According to RPBE//rev-vdW-DF2, the reaction N(CH3)2* → CH3NCH2* + H* on Pt(111) has an activation barrier relative to the adsorbed reactant of 0.36 eV.

According to RPBE//rev-vdW-DF2, cleavage of AlH(CH3)2* into Al(CH3)2* + H* on an Al3Ti(110) slab terminated by Al and pre-covered by 3.6 N(CH3)2 per nm² (A = 1.4 nm²) (remark: the layer rearranges into a higher form than its reference, and a lower one may exist; only an estimate, as no saddle converged; it binds differently on the clean surface) has a change in transition-state energy from the clean surface, with both energies relative to the gas of 0.46 eV.

At the r²SCAN+rVV10//rev-vdW-DF2 level, atomic I adsorbed on Ru(0001) precovered with 6.9 CH3 per nm² (1.02 nm² cell) (remark: the same calculation in rev-vdW-DF2 missed its lab check on clean surfaces) shows an adsorption energy ΔE_ads (exothermic negative) of -3.17 eV and a shift in adsorption energy vs. the clean surface (positive if weaker) of 0.73 eV.

According to r²SCAN on HSE06 geometries, the (Al_Ga–Fe_Ga) defect complex in beta-Ga2O3 (space group No. 12) (charge 0, spin 5/2, on the Ga site with 6 O at a mean 2.00 Å and the Ga site with 6 O at a mean 2.00 Å, about C1 symmetry, nucleus: Ga with 4 O at 1.83 to 1.86 Å, 3.3 Å from the atom with the most spin) (remark: the isotropic part lacks core polarization; in a test radical the isotropic part was over 25% off the all-electron value) has an A_iso(⁶⁹Ga) of 6.39 MHz and a b(⁶⁹Ga) (axial hf term, A∥ = a + 2b) of 0.79 MHz.

At the HSE06 at r²SCAN's lattice level, O on Sb's site in zinc-blende GaSb (space group F-43m) (charge +1, C3v symmetry, local vibrational mode: the 3rd highest of 3, in a phonon gap) (remark: its lab check passed, but had no case like this) shows a harmonic vibrational frequency (64-site supercell, single k-point) of 179 cm-1.

According to DFT-r2SCAN, the (Be_B–H_i) defect complex in zinc-blende BN (charge 0, Cs symmetry, local vibrational mode: the 2nd highest of 2, a bend or wag of H across its bond to N) has a Δω_harm (H→D at the defect) of -397.8 cm-1, a harmonic isotopic frequency ratio ω_H/ωD (D substituted for the H atom of the defect) of 1.297 and a Δω_harm (¹⁴N → ¹⁵N at an N site 1.02 Å from the defect H) of -3.4 cm-1.

At the DFT-r2SCAN level, a Zn atom (bonded to 4 O; to 5 O without the defect; 2.38 Å from the defect) at an O vacancy holding one H (charge +1; as H on metal; the missing O was bonded to 4 Zn; nearest metals Zn at 1.9 Å, Zn at 2.0 Å, Zn at 2.0 Å, Zn at 2.4 Å and Zn at 3.1 Å) in gallium zinc oxide (amorphous, 1 Ga per 5 Zn) (remark: not checked against measurements; a learned potential made the glass; without the cell's charged background, about 0.2 eV higher per unit of positive charge; with the core hole its sign may differ) shows a Zn 1s binding energy shift in the initial-state approximation, relative to the Zn mean in the pristine film of 0.16 eV and an initial-state Zn 1s core-level shift (CLS) from the same atom's binding energy in the pristine structure of 0.28 eV.

At the binary-encounter-Bethe (BEB) theory on G0W0 levels//ωB97X-D3(BJ) level, gaseous Al(hfac) (name: (hexafluoroacetylacetonato)aluminium) (remark: not checked against measurements) shows an electron-impact ionization rate constant (Maxwellian EEDF, Te = 2 eV) of 6e-16 m³/s, an electron-impact ionization rate constant (Maxwellian EEDF, Te = 3 eV) of 3.8e-15 m³/s, an electron-impact ionization rate constant (Maxwellian EEDF, Te = 5 eV) of 2.2e-14 m³/s and an electron-impact ionization rate constant (Maxwellian EEDF, Te = 10 eV) of 1.2e-13 m³/s.

According to DFT-HSE06, an added B atom (bonded to 1 O at 1.33 Å and 2 Ge at 2.07 to 2.08 Å; 0.9 Å into the Si0.75Ge0.25 from the Si0.75Ge0.25/SiO2 interface at the channel's lower face) at a Si dangling bond (backed by two Ge and one O) with B in place of the Si (charge 0; 0.9 Å into the Si0.75Ge0.25 from the Si0.75Ge0.25/SiO2 interface at the channel's lower face) in a stack of HfO2/SiO2 gate stack on Si0.75Ge0.25(001) biaxially strained to Si (remark: one small model of the interface; the alloy is an ordered stand-in) has a ground-state IAO charge of B of 0.08 e.

According to DFT-r2SCAN, an O atom (bonded to 2 Ga and 1 Zn at 1.81 to 1.94 Å) (the higher in coupling of 2 such) in amorphous Ga-Zn oxide (Ga:Zn = 5:1) (defect-free, quenched sample 5) (remark: such values missed their lab check; a learned potential made the glass) has a ¹⁷O quadrupolar coupling constant C_Q of 5.68 MHz and an EFG asymmetry parameter η of 0.48.

According to RPBE//r²SCAN+rVV10, the etch step *OH + *OH → *O + H2O(g) (H2O forming from OH and a neighbouring OH; once the site has reacted with 2 HF) on clean m-HfO2(-111) (cell area 1.31 nm²) (remark: not checked against measurements; the initial surface may have a lower form; the reference surface relaxed to a lower form) has a ΔEr for forming the adsorbed products, before they desorb of 1.00 eV.

At the harmonic transition-state theory on optB88-vdW//rev-vdW-DF2 level, the reaction Al(CH3CH(CH2)CH3)2(acac)* → Al(CH3CH(CH2)CH3)(acac)* + CH3CH(CH2)CH3* on Al/Cu-terminated η2-CuAl(001) (axes b < c < a) (acac: acetylacetonate) (remark: the same calculation in rev-vdW-DF2 missed its lab check on barriers) shows a log10 of the forward rate constant in s⁻¹ at 200 °C of 7.8, a log10 of the forward rate constant in s⁻¹ at 300 °C of 8.7, a log10 of the forward rate constant in s⁻¹ at 400 °C of 9.3, a base-10 logarithm of the per-site reverse rate constant in s⁻¹ at 300 °C and unit coverages of 2.7 and a log10 of the probability of reaction per surface impingement from the gas at 300 °C of 0.0.

According to HSE06 on r²SCAN geometries, an In atom (bonded to 6 O at 2.06 to 2.33 Å) (the lower in coupling of 2 such) in indium zinc oxide (amorphous, 2 In per 1 Zn) (defect-free quenched configuration #6) (remark: such values missed their lab check, which had only other elements; a learned potential made the glass) has a ¹¹⁵In NMR quadrupolar coupling parameter C_Q of -252 MHz.

According to DFT-HSE06, the (F_N–Li_Ga) defect complex in GaN (charge +1, spin 1/2, about Cs symmetry, nucleus: Ga with 4 N at 1.93 to 1.94 Å, 1.94 Å from the atom with the most spin) has a nuclear quadrupole coupling constant (NQCC) of gallium-69 of 8.37 MHz, an EFG asymmetry parameter η of 0.56, a ∫(ρ↑ − ρ↓) dV over the atom's Voronoi cell of -0.004 electrons, a s-orbital spin population in the atom's PAW sphere of -0.006 electrons, a p-projected spin magnetization within the atom's PAW sphere of -0.009 electrons and a d contribution to the site's PAW-sphere spin magnetisation of 0.010 electrons.

According to r²SCAN on HSE06 geometries, the (Zn_Si–Cr_i) defect complex in Si (charge +1, spin 3/2, about C3v symmetry, nucleus: Cr with 1 Zn at 2.45 Å and 9 Si at 2.57 to 2.87 Å, part of the defect and with the most spin) (remark: transition-metal guests' couplings missed their lab check; may be spin-contaminated; the orbital term is left out, and may be large; in a test radical the isotropic part was over 25% off the all-electron value) has a ⁵³Cr isotropic hyperfine parameter a of 3.18 MHz and a chromium-53 anisotropic hyperfine coupling T (A∥ = a_iso + 2T) of 1.58 MHz.

According to DFT-r2SCAN, the defect pair of arsenic and off-center fluorine, each replacing one silicon atom, in NiSi (space group No. 62) (MnP prototype, 96-site cell, pair distance d = 3.00 Å vs 2.65 Å between their ideal sites, no host neighbors in common, F 3-fold coordinated by Ni) has a relaxation volume change ΔV_rel on pairing of -0.5 Å3, a largest displacement among the host lattice atoms of 0.16 angstrom, a net Bader charge of arsenic of -0.11 e, a minimum As-Ni distance of 2.33 angstrom, an offset Δr(As) from the lattice site of 0.11 angstrom and a net Bader charge of fluorine of -0.74 e.